Simulation summary

1. GaIn2Ag3O6 in C2/m: GGA-PBEsol formation energy -1.17 eV/atom
2. MoSeTe in P-3m1: r²SCAN+rVV10 volume 23.1 Å³/atom
3. SrNbNO2 in I4cm, -1% uniaxial strain along [110]: HSE volume 13.3 Å³/atom
4. Sr4SeTe3 in Cmmm: r²SCAN bulk modulus 37 GPa
5. InZnNb4Hf4 in Cmmm: r²SCAN lattice constant a 4.800 Å, lattice constant b 17.01 Å, lattice constant c 4.799 Å, density 10.73 g/cm³, mean distance to the nearest neighbour 2.908 Å
6. ordered Sc0.2In0.4Ga0.4N in R3m: r²SCAN+D3(BJ) volume 13.5 Å³/atom
7. InTi5 in P4/mmm: N12 formation energy -0.06 eV/atom
8. TaHfN in P3m1: GGA-PBEsol elastic Debye temperature 409.7 K
9. RbPbH2 in C2: BEEF-vdW electron effective mass 0.36 m_e
10. InCaSe2 in P4/mmm: SG4 volume 25.0 Å³/atom
11. KS8 in I4/mmm: HSE lowest optical phonon at the zone centre (negative if imaginary) -569.4 cm⁻¹
12. WTa2B4 in Immm: HSE calculated band gap 0.00 eV